First-principles data

orthorhombic hafnium disilicide (HfSi<sub>2</sub>) (Cmcm, no. 63), interstitial Si (Si<sub>i</sub>) / r²SCAN + transition-state theory with r²SCAN vibrations (remark: this method missed its lab check on diffusion in compounds) / base-10 logarithm of the c-axis defect diffusivity in cm²/s at 300 °C -9.2
Ni vacancy on Ni/Si-terminated fluorite NiSi2(110), ideal cut / PBEsol + transition-state theory with r²SCAN vibrations (remark: the same calculation in r2SCAN missed its lab check on pure metals' adatoms; its lowest form is Si vacancy plus Si on Ni's site; a lower path may exist; this ideal face wouldn't be stable in equilibrium) / log10 of the [-110]-direction defect diffusion coefficient in cm²/s at 300 °C -13.1